First-principles data

crystal  space group  system  functional  remark  result
Ru2CoNi  No. 166  -  r2SCAN  doubtful  magnetic moment 0.4 μ_B/atom
Sc8As3Se4  No. 12  Sn(As) (site 2 of 2), 1 in 6  PET-MAD-S 1.6 (machine-learned potential)  -  substitution energy 2.3 eV
AlB2-type titanium diboride  No. 191  (10-11) surface plane, 12.1 Å film  HSE06  doubtful: it includes the strain energy of another functional's geometry  surface formation energy 3.4 J m⁻²
HfRhPdSn  No. 216  v(Hf)⁰, 32-atom cell  HISS  -  N(E) within ~0.4 eV of EF 0.433 states/eV per atom